Formula & Space group & Method & Enthalpy of mixing ΔH_mix from the Imm2 end members W₂VReS₈ and Mo₂VReS₈ [meV/atom] \\
\hline
MoWVReS8 & Cm & rVV10 & -1.158 \\